Simulation summary

Calculations on gaseous Au(N2) (name: (dinitrogen)gold) with ωB97M-V//ωB97X-D3(BJ) (remark: not checked against measurements) yield a vertical IP of 8.77 eV and an adiabatic ionization energy (AIE) including structural rearrangement of the cation of 7.92 eV.

Calculations on gaseous RuHCl (name: chlorohydridoruthenium) with r²SCAN-D4//ωB97X-D3(BJ) (remark: not checked against measurements; a ground state's spin is unsure) yield a vertical IP of 9.54 eV, an IP_ad of 8.36 eV, a vertical electron affinity of 2.06 eV and an adiabatic electron affinity E_ea of 2.10 eV.

Calculations on gaseous SrH2 (name: strontium dihydride) with r²SCAN-D4//ωB97X-D3(BJ) (remark: not checked against measurements) yield a vertical IP of 7.23 eV, an adiabatic ionization energy (AIE) including structural rearrangement of the cation of 5.39 eV, a vertical electron affinity of 0.67 eV, an adiabatic electron affinity E_ea of 0.77 eV and an anion vertical detachment energy of 0.83 eV.

With CCSD(T)//ωB97X-D3(BJ), we obtain for gaseous AlMe(PH3) (name: methyl(phosphine)aluminium) (remark: not checked against measurements) a vertical IP of 7.20 eV and an IP_ad of 6.71 eV.

With PBE0-D3(BJ)//ωB97X-D3(BJ), we obtain for gaseous RuH (name: ruthenium monohydride) (remark: not checked against measurements; not a one-electron transition, so may not be a spectrum's first strong band) a vertical IP of 8.27 eV.

Calculations on gaseous AlCl(NEtMe) (name: chloro(ethylmethylamido)aluminium) with B2GP-PLYP-D3(BJ)//ωB97X-D3(BJ) (remark: not checked against measurements) yield a vertical IP of 7.81 eV, an adiabatic ionization energy (AIE) including structural rearrangement of the cation of 6.60 eV, a vertical electron affinity of 1.05 eV, an adiabatic electron affinity E_ea of 1.66 eV and an anion vertical detachment energy of 2.10 eV.

Calculations on gaseous CF2 (name: difluorocarbene) with r²SCAN-D4//ωB97X-D3(BJ) (remark: this method's mean absolute error is over its lab check's limit) yield a vertical IP of 11.82 eV and an adiabatic electron affinity E_ea of 0.43 eV.

Calculations on gaseous Al(OAc)2 (name: bis(acetato)aluminium) with r²SCAN-D4//ωB97X-D3(BJ) (remark: not checked against measurements) yield a vertical IP of 7.13 eV, an IP_ad of 5.53 eV, a vertical electron affinity of 0.24 eV, an adiabatic electron affinity (rearranged anion) of 0.92 eV and a vertical electron detachment energy of the rearranged anion of 2.67 eV.

With ωB97M-V//ωB97X-D3(BJ), we obtain for gaseous ScCl3(NCMe) (name: (acetonitrile)trichloroscandium) (remark: not checked against measurements) a vertical IP of 10.61 eV, an IP_ad of 9.77 eV, a vertical electron affinity of 0.19 eV, an adiabatic electron affinity E_ea of 1.31 eV and an anion vertical detachment energy of 2.84 eV.

With CCSD(T)//ωB97X-D3(BJ), we obtain for gaseous PH2Me (name: methylphosphine) a vertical IP of 9.70 eV.

With CCSD(T)//ωB97X-D3(BJ), we obtain for gaseous CoHCl (name: chlorohydridocobalt) (remark: not checked against measurements) a vertical IP of 10.78 eV, an adiabatic ionization energy (AIE) including structural rearrangement of the cation of 8.70 eV, a vertical electron affinity of 2.02 eV, an adiabatic electron affinity E_ea of 2.01 eV and an anion vertical detachment energy of 2.05 eV.

Calculations on gaseous TaF2(OH) (name: difluoro(hydroxo)tantalum) with CCSD(T)//ωB97X-D3(BJ) (remark: not checked against measurements) yield a vertical IP of 7.64 eV, an IP_ad of 7.57 eV, an adiabatic electron affinity E_ea of 0.54 eV and an anion vertical detachment energy of 1.15 eV.

With PBE0-D3(BJ)//ωB97X-D3(BJ), we obtain for gaseous As(O)H2 (name: dihydridooxoarsenic) (remark: not checked against measurements) a vertical IP of 10.18 eV, an IP_ad of 9.24 eV, a vertical electron affinity of 1.87 eV, an adiabatic electron affinity E_ea of 2.11 eV and an anion vertical detachment energy of 2.20 eV.

Calculations on gaseous Si(SiH3)F3 (name: trifluoro(silyl)silane) with CCSD(T)//ωB97X-D3(BJ) yield a vertical IP of 11.91 eV and an IP_ad of 10.59 eV.

With r²SCAN-D4//ωB97X-D3(BJ), we obtain for gaseous Ni(CO)3(N2) (name: tricarbonyl(dinitrogen)nickel) (remark: not checked against measurements; the double hybrid and the other functionals disagree) a vertical IP of 8.78 eV and an IP_ad of 8.60 eV.

Calculations on gaseous GeHEt3 (name: triethylgermane) with ωB97M-V//ωB97X-D3(BJ) (remark: not checked against measurements) yield a vertical IP of 9.55 eV and an IP_ad of 8.60 eV.